Computed values

| Formula | Case | Functional | Remark | Migration energy barrier [eV] |
|---|---|---|---|---|
| A-type lanthana | O-vacancy-assisted migration of O-site C, path: the lowest for long-range travel within one plane, charge 0 | r2SCAN meta-GGA | not checked against measurements | 0.93 |